According to GGA-PBEsol, NaCuH$_{2}$O$_{2}$ [C2, #5] (remark: without LO-TO splitting) has a highest zone-center phonon frequency of 3433 cm⁻¹.
At the GGA-PBEsol level, CdMnS$_{2}$ [Cm, #8] shows a mean electron effective mass of 0.07 electron masses.
At the SevenNet-l3i5 (machine-learned potential) level, HfPtTe$_{4}$ [P2/m, #10] (remark: doubtful: it includes the strain energy of another functional's geometry) shows a formation energy of -0.56 eV per atom.
According to r²SCAN, CdZnS$_{2}$ [P3m1, #156] has a lowest optical phonon at the zone centre (negative if imaginary) of 29.01 cm⁻¹, a mean electronic relative permittivity of 5.486 and a long-wavelength refractive index (mean over directions) of 2.342.
At the GFN1-xTB (tight binding) level, HfTiZr2S8 [C222] (+1.5% biaxial strain in the (100) plane) shows a volume of 23.5 Å³ per atom.
According to SevenNet-l3i5 (machine-learned potential), Ti$_{3}$NbCo$_{8}$ [R3m, #160] has a shear modulus (Hill average) of 62.97 GPa, a Young's modulus (Hill average) of 169.6 GPa, an elastic constant C11 of 275.1 GPa, an elastic constant C12 of 139.4 GPa, an elastic constant C13 of 134.0 GPa and an elastic constant C33 of 292.4 GPa.
According to GGA-PBEsol, HfMoTi$_{2}$O$_{8}$ [C2/m, #12] has a net magnetic moment of 0.16 μB per atom.
According to GGA-PBE, Mn$_{2}$PdZn [P4/mmm, #123] (biaxial ε$_{∥}$ = +1%, (001) plane) has a density of states within about 0.4 eV of the Fermi level of 0.809 states/eV per atom, a largest spin moment on one atom of 3.665 μB, an energy relative to the unstrained cell of 0.433 meV/atom and a mean in-plane stress, positive in tension of 0.411 GPa.
At the r²SCAN level, AlCu [P4/mmm, #123] shows a density of states within about 0.2 eV of the Fermi level of 0.322 states/eV per atom.
At the GGA-PBE level, Ti$_{3}$Zn [Pmm2, #25] shows a volume of 16.5 Å³ per atom.
According to GGA-PBE, ScNbO$_{4}$ [P$\bar{4}$m2, #115] (pressure: 8 GPa) has a volume of 10.4 Å³ per atom.
At the HSE06@PBE level, NaCdBO3 [C2/c] (on the lattice of NaMgBO3) shows a theoretical band gap of 4.89 eV.
According to GGA-PBEsol, HfTi$_{3}$O$_{8}$ [Pm, #6] has a volume of 17.4 Å³ per atom.
According to SevenNet-l3i5 (machine-learned potential), Mg4HfSnO8 [P2/m] has a formation energy of -2.61 eV per atom.
At the GGA-PBEsol level, a sheet of GeSe (ε$_{biax}$ = +1% in plane) shows a lowest optical phonon at the zone centre (negative if imaginary) of 68.92 cm⁻¹.
According to GGA-PBEsol, MgTi$_{11}$Si$_{8}$ [P4/m, #83] (biaxial ε$_{∥}$ = +1.6%, (001) plane) has a theoretical band gap of 0.00 eV.
At the MACE-MPA-0 (machine-learned potential) level, TaNbN [Cm, #8] (+0.8% uniaxial strain parallel to [100]) shows a volume of 13.7 Å³ per atom.
At the PET-OMAD-S (machine-learned potential) level, Pb4CCl4 [I4/mmm] shows a volume of 24.4 Å³ per atom.
According to r²SCAN+D3(BJ), ZrTiS3Se [P3m1] (+3.6% shear strain between [1-100] and [0001]) has a mean distance to the nearest neighbour of 2.510 Å, a shortest distance from Zr to its first shell of neighbours of 2.541 Å and a longest distance from Zr to its first shell of neighbours of 2.545 Å.
According to GGA-PBEsol, Pt$_{3}$PdSi$_{4}$ [Pm, #6] has a density of states within about 0.2 eV of the Fermi level of 0.233 states/eV per atom.
At the GGA-PBE level, MgZnO$_{2}$ [Pmn2$_{1}$, #31] (biaxial ε$_{∥}$ = -1%, (001) plane) shows a theoretical band gap of 1.90 eV. Experimentally, Mg0.5Zn0.5O (alloy) has a band gap of 4.5 eV (film).
According to GGA-PBEsol, HfSi$_{2}$O$_{6}$ [C222, #21] has a volume of 17.0 Å³ per atom.
At the PET-OMAD-S (machine-learned potential) level, a sheet of SnSeTe (in the MoSeTe lattice) (remark: without LO-TO splitting) shows a highest zone-center phonon frequency of 174 cm⁻¹.
At the PBE+U level, RbBaMnO$_{3}$ [Cmce, #64] shows a theoretical gap between filled and empty bands at the mesh's k-points, which can be wider than the band gap (0 if under 0.1 eV) of 0.24 eV.